* Ga4Al2SbPAs4 (Cm): hybrid DFT (HSE06) CBM effective mass 0.10 m₀
* Ge3Bi2Te6 (R-3m), +1.8% shear deformation between [1-100] and [0001]: r2SCAN+rVV10 CBM effective mass 0.12 m₀
* SnGa2GeO7 (Cm), at the lattice parameters of In2SnGeO7: DFT (r2SCAN) CBM effective mass 0.22 m₀
* K2RbCsCl4 (P2/m): WC CBM effective mass 0.43 m₀
* C12H16CdN2Se8 (C2/m): r2SCAN+D3(BJ)-ATM CBM effective mass 1.34 m₀
* Li2TlNbO4 (I-42m): MS-PBEl CBM effective mass 0.60 m₀
* alpha-nitrogen (Pa-3), at p = 2 GPa: rev-vdW-DF2 (remark: doubtful: the pseudopotential, basis or grid may have caused an error) CBM effective mass 1.38 m₀
* rock-salt SrS (Fm-3m): DFT (r2SCAN) CBM effective mass 0.42 m₀
* LiCoCl3 (Cmc21): rev-vdW-DF2 CBM effective mass 1.93 m₀
* rutile tin dioxide, -0.75% (100) biaxial strain: DFT-LDA CBM effective mass 0.20 m₀; vs experiment: unstrained SnO2 (P42/mnm): electron mass = 0.3 m_e (density-of-states)
* Na3Sr3Sb2Bi (P-62m): DFT-LDA CBM effective mass 0.11 m₀
* Sn3Mg4GeAs8 (P1): DFT-LDA CBM effective mass 0.06 m₀
* C2H10N2O5 (P21212): vdW-DF2 CBM effective mass 1.75 m₀
* Hg2CdMgS4 (R3m): HLE17 CBM effective mass 0.17 m₀
* As3SeS2Cl3 (P1), P1-ordered, unlike-pair fraction 53%: HISS CBM effective mass 0.46 m₀
* YbRbSe2 (P63/mmc): mTASK CBM effective mass 0.57 m₀
* Rb2NiBrCl2I (Amm2), on the lattice of Rb2PdBrCl2I: DFT (r2SCAN) (remark: doubtful) CBM effective mass 1.13 m₀
* WTiO5 (Cm): DFT (r2SCAN) CBM effective mass 0.74 m₀
* CaPO3 (R-3): DFT (r2SCAN) CBM effective mass 0.44 m₀
* InGaS2 (P3m1): DFT-LDA CBM effective mass 0.16 m₀
* CdHgS2 (Pna21), +1.5% biaxial strain in the (001) plane, other dimensions held: r2SCAN+SOC CBM effective mass 0.08 m₀
* LaYScAlO6 (R3), -1.5% uniaxial strain along [11-20]: r2SCAN+rVV10 (remark: doubtful) CBM effective mass 3.26 m₀
* BaSiSb2O8 (C2/m): DFT (PBEsol) CBM effective mass 0.42 m₀
* cesium tetrafluoroarsenate(III) (C2): SCAN CBM effective mass 1.38 m₀